formula; symmetry; functional; remark; result
LaYCu10; #47; DFT-r2SCAN; -; "middle principal plasma frequency normalised by the highest 0.59; solar absorptance of a flat surface 31 %; light transmittance τ_v of a layer of thickness 200 nm under daylight illumination 0.00 %; plasmonic quality factor −ε_1/ε_2 at 555 nm 0.43; R at 555 nm 55 %; polarization contrast in reflectance at 555 nm 15 points"
Ti3Se2S4; #12; r2SCAN+D4; only rough, in a semimetal; middle principal plasma frequency normalised by the highest 0.93
Ti2NbGe2; P4/mbm; DFT-r2SCAN; -; "middle principal plasma frequency normalised by the highest 0.85; solar absorptance of a flat surface 46 %; light transmittance τ_v of a layer of thickness 10 nm under daylight illumination 24 %; plasmonic quality factor −ε_1/ε_2 at 633 nm 0.00; R at 633 nm 50 %; polarization contrast in reflectance at 633 nm 1 points"
Ta2Cr2C3; #12; DFT-r2SCAN; -; "middle principal plasma frequency normalised by the highest 0.92; solar absorptance of a flat surface 45 %; light transmittance τ_v of a layer of thickness 200 nm under daylight illumination 0.00 %; plasmonic quality factor −ε_1/ε_2 at 555 nm 0.00; R at 555 nm 51 %; polarization contrast in reflectance at 555 nm 7 points"
ScTi2N2; R-3m; DFT-r2SCAN; -; "middle principal plasma frequency normalised by the highest 1; solar absorptance of a flat surface 52 %; light transmittance τ_v of a layer of thickness 10 nm under daylight illumination 38 %; plasmonic quality factor −ε_1/ε_2 at 633 nm 0.00; R at 633 nm 47 %; polarization contrast in reflectance at 633 nm 15 points"
YFe5B2; #71; DFT-r2SCAN; -; "middle principal plasma frequency normalised by the highest 0.98; solar absorptance of a flat surface 41 %; light transmittance τ_v of a layer of thickness 10 nm under daylight illumination 21 %; plasmonic quality factor −ε_1/ε_2 at 633 nm 0.03; R at 633 nm 57 %; polarization contrast in reflectance at 633 nm 7 points"
HfZrN; #156; DFT-r2SCAN; -; "middle principal plasma frequency normalised by the highest 0.94; solar absorptance of a flat surface 51 %; light transmittance τ_v of a layer of thickness 10 nm under daylight illumination 30 %; plasmonic quality factor −ε_1/ε_2 at 633 nm 0.00; R at 633 nm 47 %; polarization contrast in reflectance at 633 nm 2 points"
Mo3Si; #133; DFT-r2SCAN; -; "middle principal plasma frequency normalised by the highest 0.60; solar absorptance of a flat surface 37 %; light transmittance τ_v of a layer of thickness 10 nm under daylight illumination 15 %; plasmonic quality factor −ε_1/ε_2 at 633 nm 0.10; R at 633 nm 63 %; polarization contrast in reflectance at 633 nm 1 points"